First-principles data

crystal & system & method & remark & result \\
\hline
amorphous indium gallium zinc oxide with an atomic ratio of In:Ga:Zn = 1:4:1 & Ga atom (bonded to 4 O; to 5 O without the defect; 2.73 Å from the defect) at interstitial H (charge +1; as a hydroxyl; nearest metals Ga at 2.3 Å, Zn at 2.4 Å, Zn at 2.4 Å, Ga at 2.7 Å and Ga at 3.0 Å) & HSE06 on r²SCAN geometries & such values missed their lab check; a learned potential made the glass & ⁷¹Ga quadrupole coupling C_Q (eQV_zz/h) 27.3 MHz \\
c-boron monoarsenide & interstitial phosphorus, defects of charge +1 at 1 × 10²⁰ cm⁻³, no scattering by free electrons or holes & PBEsol (partly with r²SCAN force constants) + T-matrix and Boltzmann transport & the same calculation in r2SCAN missed its lab check on dopants that give free carriers; from a small supercell, whose images affect the defect strongly & mean defect-induced phonon scattering rate at 1.5 THz 69 ns⁻¹; mean defect-induced phonon scattering rate at 2 THz 270 ns⁻¹; mean defect-induced phonon scattering rate at 3 THz 42 ns⁻¹; mean defect-induced phonon scattering rate at 4 THz 120 ns⁻¹; mean defect-induced phonon scattering rate at 6 THz 80 ns⁻¹; mean defect-induced phonon scattering rate at 8 THz 72 ns⁻¹ \\